Calculated properties

At the GAM level, PtNiCo2La2 in Pmma (Pmma ordering, 100% unlike pairs) shows a net magnetic moment of 0.34 μB per atom.

At the rev-vdW-DF2 level, Ir3MnO8 in R-3m shows a net magnetic moment of 0.20 μB per atom.

At the PBEsol level, uranium nitride chloride in P4/nmm (+1% axial strain in the [001] direction) shows a net magnetic moment of 0.67 μB per atom.

According to PBEsol, Ni2CoMn in Pmmm has a net magnetic moment of 0.00 μB per atom.

At the HSE06 level, NiCo in Pmma (under 5 GPa pressure) shows a net magnetic moment of 1.33 μB per atom. Experiment gives Co0.5Ni0.5 (alloy, Fm-3m) at ambient pressure a saturation moment per atom of 1.14 μB.

According to LDA, bunsenite (nickelous oxide) (under biaxial strain of +1.6% in the (001) plane, other dimensions fixed) (remark: not the ground state) has a net magnetic moment of 0.00 μB per atom.

At the r2SCAN+rVV10 level, Ti5Co6Mo in Cmmm shows a net magnetic moment of 0.61 μB per atom.

According to HISS, V6AlSn in Pm-3 has a net magnetic moment of 0.37 μB per atom.

At the PBEsol level, Ir6UGe6 in P6/mmm (remark: not the ground state; doubtful) shows a net magnetic moment of 0.16 μB per atom.

At the LDA (VWN) level, Sc3CoPt2 in P4/mmm shows a net magnetic moment of 0.04 μB per atom.

At the PBEsol level, FeMo3 in Pm-3n (lattice fixed to that of V3Fe) (remark: doubtful: two programs disagree under PBEsol) shows a net magnetic moment of 0.12 μB per atom.

At the r²SCAN level, CoV4Se8 in C2/m (lattice fixed to that of Ti4CoSe8) shows a net magnetic moment of 0.54 μB per atom.

At the HISS level, Ti4TaCrB4 in P3m1 (on the lattice of Ti4TaCrC4) shows a net magnetic moment of 0.22 μB per atom.

According to PBEsol, PtRhMnTa in Pmmm (spin spiral, turn angle 120°) has a net magnetic moment of 0.00 μB per atom.

According to SCAN, Fe4ScSrGe4 in C2/m has a net magnetic moment of 0.88 μB per atom.

At the PBEsol level, L21 AlCo2Ta (ε_biax = -2% in the (110) plane) shows a net magnetic moment of 0.46 μB per atom. When unstrained AlCo2Ta (L2_1, Fm-3m) is measured, the saturation moment per atom is 0.375 μB.

According to r²SCAN, OsWKO6 in P312 (remark: doubtful: two programs disagree under PBEsol) has a net magnetic moment of 0.33 μB per atom.

At the SOGGA level, TaNbVO6 in Cm (spins parallel) shows a net magnetic moment of 0.33 μB per atom.

According to PBEsol, NiPtFe6 in P4/mmm (P4/mmm ordering, 33% unlike pairs) has a net magnetic moment of 2.13 μB per atom.

According to BEEF-vdW, Pd5Ni5Fe2 in Pmmm (Pmmm ordering, 33% unlike pairs) has a net magnetic moment of 0.90 μB per atom.

According to PBEsol, CrRuFeAl in F-43m has a net magnetic moment of 0.24 μB per atom.

At the AM05 level, manganese aluminum in Imma (ferromagnetic order) shows a net magnetic moment of 0.65 μB per atom.

According to LDA, Zn3TlFeO6 in R3m has a net magnetic moment of 0.25 μB per atom.

At the AM05 level, Ta3MnFe2 in P4/mmm (remark: doubtful) shows a net magnetic moment of 0.28 μB per atom.

According to LDA, V2SSe3 in Pmn21 has a net magnetic moment of 0.23 μB per atom.

According to PBEsol+U, MnH12TeO9 in R3 (under 3 GPa pressure) has a net magnetic moment of 0.22 μB per atom.

At the r²SCAN level, CrPt4 in P-1 (-3.6% biaxial strain in the (100) plane) shows a net magnetic moment of 0.00 μB per atom.

According to r²SCAN, TiTe3 in P4/mmm (-1% biaxial strain in the (110) plane) has a net magnetic moment of 0.50 μB per atom.

According to BEEF-vdW, NiPdCo4 in Cm has a net magnetic moment of 1.28 μB per atom.

At the HSE06 level, Ni5CuAg2Ru4 in Cm (Cm ordering, 22% unlike pairs) shows a net magnetic moment of 1.07 μB per atom.

At the r²SCAN level, Cs3TbF6 in Fm-3m shows a net magnetic moment of 0.60 μB per atom.

According to PBEsol, InFe7N2 in Fm-3m has a net magnetic moment of 1.28 μB per atom.